Simulation summary

Crystal, Symmetry, Case, Method, Result
CdZnGe2Sb4, I-4, -, r2SCAN+rVV10, elastic shear modulus 27 GPa; elastic modulus (E) 69 GPa
LuBiO4 (lutetium bismuth oxide), P4/nbm, F interstitial, "the study of a defect (r2SCAN, against HSE06's band edges)", mid-gap defect formation energy in the most favourable chemical-potential limit 1.40 eV; interstitial formation energy at mid-gap (elemental reference) -1.49 eV
AsNaS2, R-3, -, r2SCAN+rVV10, ΔH_f -0.7 eV atom⁻¹
Mg8Hg3ZnSe12 (magnesium mercury zinc selenide), P1, -, HSEsol, calculated E_g (with SOC) 2.21 eV; density ρ 4.79 g/cm^3; ΔE vs. competing phases 28 meV per atom
Ag2HgSiTe4, I-42m, -, HSE06, calculated bandgap energy 0.7 eV
Hf2CP, P63/mmc, -, r²SCAN, bulk modulus K 192 GPa
Co10SnB3 (cobalt tin boride), Fm-3m, -, r²SCAN, highest magnetic moment on any atom 1.59 μ_B; J_s 0.93 T; Fermi-level spin polarization magnitude 67 %; energy change from FM to the most stable non-FM ordering 45 meV per magnetic atom
Sr4Sn11TaO16 (strontium tin tantalum oxide), P1, -, r²SCAN, highest magnetic moment on any atom 0.16 μ_B; J_s 0.00 T; energy change from FM to the most stable non-FM ordering -2.7 meV per magnetic atom
RuSi2 (ruthenium silicide), Cmce, -, r²SCAN, electronic contribution to the dielectric constant from r2SCAN 17.88
CsB3O5, P212121, -, r²SCAN, ΔH_f -2.6 eV atom⁻¹
Nb5Se (niobium selenide), Cmmm, no spin, r²SCAN, density ρ 8.59 g/cm^3; DOS at the Fermi level 0.79 per eV per atom
Mg4Zr12N15 (magnesium zirconium nitride), Im-3m, no spin, r²SCAN, volume per atom 12 Å³/atom
intermetallic Li9CaMg3, C2/m, -, r²SCAN, density ρ 0.96 g/cm^3; ΔE vs. competing phases 37 meV per atom; cohesive energy 1.65 eV atom⁻¹; DOS at the Fermi level 0.51 per eV per atom
Ba3BiN, P63/mmc, neutral N vacancy, r²SCAN, vacancy-induced change in total magnetic moment 0.00 μ_B
Cu16Al15SbSe16S16, C2, -, HSEsol, magnetic moment per atom 0.0 μ_B/atom
intermetallic Pr2Ni3Ga, R-3m, -, r²SCAN, volume per atom 17 Å³/atom
SiTe3Tl3, P-1, (203) slab, r2SCAN+rVV10, surface energy σ 0.3 J/m2
intermetallic ScNiGa, C2/m, -, r²SCAN, volume per atom 16 Å³/atom
ordered Ga0.5Al0.5Sb, P-4m2, -, an optimally tuned hybrid with spin-orbit coupling, calculated bandgap energy 0.9 eV
Sm3InS6 (samarium indium sulfide), Cmc2_1, (221) slab, r²SCAN, surface energy σ 0.6 J/m2
Ti4C3, C2/m, (311) surface, r2SCAN+rVV10, surface energy σ 2.6 J/m2
intermetallic Mn3CoRu9, P1, -, r²SCAN, density ρ 10.77 g/cm^3; ΔE vs. competing phases 141 meV per atom; cohesive energy 5.40 eV atom⁻¹; DOS at the Fermi level 0.86 per eV per atom
PbSb2O6-type calcium metaantimonate, -, (0001) slab, r²SCAN, surface energy σ 0.9 J/m2
Nb5B6 (niobium boride), Cmmm, Al at infinite dilution, r²SCAN, enthalpy of solution of Al substituting for B 2.02 eV; solution energy of Al on the B site at saturation 2.35 eV; ΔV per Al-for-B substitution 10.0 Å^3